DFT results

* calcite-type BFeO₃: DFT-HSE06 calculated energy gap 3.69 eV
* BaNb₂O₆Ti₂ (P4/mmm): DFT-r2SCAN calculated energy gap 0.00 eV
* InS₃Sc (R3c): DFT-HSE06 calculated energy gap 2.73 eV
* HfO₆RhSr₂ (C2/m): DFT-HSE06 calculated energy gap 0.54 eV
* gamma-CuI: DD-r2SCANH with spin-orbit coupling calculated energy gap 2.91 eV; vs measured: band gap 3.1 eV (zincblende)
* Cl₄TbTl (C2/c): r2SCAN+rVV10 (remark: 4f levels left out) calculated energy gap 4.94 eV
* 2H-CuAlO2 (P63/mmc): DFT-HSE06 calculated energy gap 3.48 eV
* Li₅NbO₅ (C2/m): DFT-HSE06 calculated energy gap 4.71 eV
* AlCa₂F₇ (Pnma): DFT-HSE06 calculated energy gap 9.60 eV
* As₃Ge₃K (Pnma): DFT-r2SCAN calculated energy gap 1.27 eV
* Al2Te3 (Cc): DFT-HSE06 calculated energy gap 2.14 eV; vs measured: Al2Te3 (phase not stated): band gap 2.5 eV
* antifluorite Na2S (Fm-3m): r2SCAN+rVV10 calculated energy gap 3.06 eV